Simulation summary

crystal & space group & case & theory & remark & result \\
\hline
a-InGaZnO$_{4}$ at a low density of 5.53 g/cm³ & - & O atom (bonded to 2 Ga and 1 Zn at 1.86 to 2.20 Å), defect-free, quenched sample 4 & LAK on r²SCAN geometries & such values missed their lab check; a learned potential made the glass & quadrupole coupling C_Q of ¹⁷O 6.05 MHz \\
reaction Al(CH3CH(CH3)O)(N(CH3)2)* → Al(N(CH3)2)* + CH3CH(CH3)O* on Al-terminated γ-TiAl(110) & - & - & r²SCAN+rVV10//rev-vdW-DF2 & the same calculation in rev-vdW-DF2 missed its lab check; the slab's lower magnetic state isn't used & activation barrier from the adsorbed reactant 0.97 eV \\
Li$_{2}$CdPb & F-43m & r2SCAN structure & HSE06 + Boltzmann transport with a constant mean free path & the same calculation in r2SCAN missed its lab check; the lattice has imaginary phonons at 295 K in one or more functionals & ordinary weak-field Hall coefficient at 295 K (negative if electron-like) -12.2 ×10⁻¹⁰ m³/C \\
unpassivated silicon (100) in the p(2×2) tilted-dimer structure & - & O atom (bonded to C, and to Si of the surface) of intact adsorbed HCHO, coverage 0.85 per nm² & PBEsol ΔSCF on r²SCAN+rVV10 geometries & - & core-level O 1s binding energy (from the vacuum level of the adsorbate-free surface, calibrated to one measured line) 536.28 eV \\
amorphous oxide with a metal composition of In:Ga:Zn = 1:3:2 & - & O atom (bonded to 1 In and 2 Ga; 2.45 Å from the defect) at an O vacancy (charge +2; the missing O was bonded to 2 In and 1 Ga; nearest metals Ga at 2.0 Å, Ga at 2.4 Å, In at 2.4 Å, In at 3.0 Å and Ga at 3.0 Å) & r²SCAN & such values missed their lab check; a learned potential made the glass; includes a lasting rearrangement of the glass & quadrupole coupling C_Q of ¹⁷O 5.45 MHz; field-gradient asymmetry η 0.32 \\
Al-doped tetragonal (P42/nmc) HfO$_{2}$ with Al on 6.25% of cation sites and compensating vacancies on 1.56% of O sites & - & clamped to the polar phase's (111) plane at -3% biaxial strain, in its own lowest orientation, one quasi-random Hf30Al2O63 cell & r²SCAN+rVV10 & this method missed its lab check; the tetragonal cell is distorted, and is tetragonal only on average & energy relative to the antipolar Pbca film -30.5 meV per formula unit \\
otherwise clean GaP(001)-2×4 with mixed dimers & - & reaction C2H5* → H* + C2H4(g) (β-hydride elimination; the group's β H atom goes to a surface P atom that is bonded to its site) at the two atoms of one dimer (Ga-C2H5 and bare P), 2.36 nm² cell & RPBE//r²SCAN+rVV10 & not checked against measurements & reaction energy (to the separated products) 0.70 eV; reaction energy (to the adsorbed products, before desorption) 0.80 eV; desorption energy of the gaseous product -0.10 eV \\
bare Ru(0001) & - & reaction C5HF6O2* + H2O → Hhfac + OH* at a full inhibitor layer of hexafluoroacetylacetone (enol) (bound by Hhfac → C5HO2F6* + ½ H2; 2.5 per nm²), 1.57 nm² cell & r²SCAN+rVV10 & - & F-Ru distance at the transition state (a bond that the reaction breaks) 2.50 Å; lower bound on the transition state's imaginary frequency 77 cm-1; zero-point correction to the transition-state energy (relative to the separated reactants) 0.13 eV \\
gaseous BH2I & - & name: iodoborane & CCSD(T)//ωB97X-D3(BJ) & not checked against measurements & vertical electron affinity 0.31 eV; adiabatic electron affinity 0.54 eV; anion vertical detachment energy 1.02 eV \\
amorphous oxide with a metal composition of In:Ga:Zn = 4:1:1 & - & random O atom, defect-free & r²SCAN with a full core hole & such values missed their lab check; a learned potential made the glass & onset of the O K-edge absorption (where the cross-section reaches 0.25 Mb, with 1 eV broadening, calibrated to ZnO's measured peak, mean over the 3 sites where it's bonded to 3 In) 531.23 eV; onset of the O K-edge absorption (where the cross-section reaches 0.25 Mb, with 1 eV broadening, calibrated to ZnO's measured peak, mean over the 8 sites where it's bonded to 3 In and 1 Zn) 531.75 eV; onset of the O K-edge absorption (where the cross-section reaches 0.25 Mb, with 1 eV broadening, calibrated to ZnO's measured peak, mean over the 3 sites where it's bonded to 4 In) 531.33 eV; centroid of the O K-edge absorption (over 528 to 548 eV, with 1 eV broadening, calibrated to ZnO's measured peak, mean over 32 sites) 538.36 eV; centroid of the O K-edge absorption (over 528 to 548 eV, with 1 eV broadening, calibrated to ZnO's measured peak, lowest of 32 sites) 537.75 eV; centroid of the O K-edge absorption (over 528 to 548 eV, with 1 eV broadening, calibrated to ZnO's measured peak, highest of 32 sites) 539.00 eV \\
Al-doped tetragonal (P42/nmc) HfO$_{2}$ with Al on 18.8% of cation sites and compensating vacancies on 4.69% of O sites & - & stress-free, one quasi-random Hf26Al6O61 cell & r²SCAN & not checked against measurements; the tetragonal cell is distorted, and is tetragonal only on average & theoretical band gap (counting any defect levels) 4.49 eV \\
amorphous SiO$_{2}$ with one OH group to six Si, containing one interstitial Ru atom & - & charge +1, Fermi level at mid-gap, mean over cells' lowest sites & r²SCAN+rVV10 on r²SCAN geometries & not checked against measurements; the glass is a bond-switching model & solution energy (against bulk Ru) 4.03 eV; solution energy (against a free Ru atom) -2.64 eV \\
GaAs (gallium(III) arsenide) & F-43m & As vacancy at the Ga core of the 30° Shockley partial, Burgers vector 1/6⟨112⟩, line along ⟨110⟩, glide plane (111), core structure: glide set, with its core atoms paired along the line, one defect per 16.0 Å of line & r²SCAN & this method missed its lab check in Si & binding energy to the dislocation (positive if they attract, charge 0) 1.13 eV \\
an isolated pair of neutral Ge and Sr atoms & - & lowest electronic state found, relative to the separate atoms & scalar-relativistic LDA & not checked against measurements & interaction energy (2.2 Å apart) 0.188 eV; interaction energy (2.4 Å apart) -0.949 eV; interaction energy (2.6 Å apart) -1.650 eV \\
Si adatom on (100)-oriented B20 RhSi with a mixed Rh/Si outermost layer & - & ideal cut, lowest-energy termination & PBEsol + transition-state theory with r²SCAN vibrations & the same calculation in r2SCAN missed its lab check on pure metals' adatoms & log10 of the defect's own diffusion coefficient in cm²/s at 300 °C (along the slower of two perpendicular surface axes) -8.5; log10 of the surface mass-transport diffusivity δD in cm³/s at 100 °C (along the slower of two perpendicular surface axes, stoichiometric crystal) -35.5; log10 of the surface mass-transport diffusivity δD in cm³/s at 300 °C (along the slower of two perpendicular surface axes, stoichiometric crystal) -26.2; log10 of the surface mass-transport diffusivity δD in cm³/s at 400 °C (along the slower of two perpendicular surface axes, stoichiometric crystal) -23.7 \\
Si–O bond-breaking reaction between H2O and the organosilicate low-k model compound Si(OSiH$_{3}$)(CH$_{3}$)$_{2}$-OSiH$_{3}$ in the aqueous phase & - & 3 further explicit waters, in pure water, associative path & PBE0-D3(BJ)/SMD//B3LYP-D4 & this method missed its lab check; in ωB97M-V/SMD it lies below a neighboring minimum, so is no barrier from that side & Gibbs energy of the second transition state relative to the separated reactants (H transfer, 25 °C) 112.7 kJ/mol; Gibbs energy of the third transition state relative to the separated reactants (Si-O breaks and 2 H transfers, 25 °C) 121.0 kJ/mol \\